Calculated properties

We ran DFT-r2SCAN on SrAgAsO₄ (Imma, #74) and found that its V_zz(Ag) is -18.9 ×10²¹ V/m², its electric field gradient asymmetry η at the silver nucleus is 0.64, its V_zz(Sr) is -8.60 ×10²¹ V/m², its electric field gradient asymmetry η at the strontium nucleus is 0.37, its abs(C_Q) for Sr is 63.4 MHz and its highest Sr NQR frequency is 10.4 MHz.
We ran DFT-r2SCAN on La₃Co₄Ga₂ (C2/m, #12) and found that its V_zz(Ga) is 8.70 ×10²¹ V/m², its electric field gradient asymmetry η at the gallium nucleus is 0.33, its abs(C_Q) for Ga is 36.0 MHz and its highest Ga NQR frequency is 18.3 MHz.
When HfZr₂Bi₃ (Cmcm, #63) is calculated with r2SCAN+rVV10, the V_zz(Hf) is 6.69 ×10²¹ V/m², the electric field gradient asymmetry η at the hafnium nucleus is 0.17, the abs(C_Q) for Hf is 545 MHz, the highest Hf NQR frequency is 116 MHz, the V_zz(Zr) is -2.80 ×10²¹ V/m² and the electric field gradient asymmetry η at the zirconium nucleus is 0.39.
When C₁₅H₁₇FeI₂N₂O₃ (P1̄, #2) is calculated with r2SCAN+rVV10, the V_zz(Fe) is 3.06 ×10²¹ V/m² and the electric field gradient asymmetry η at the iron nucleus is 0.77.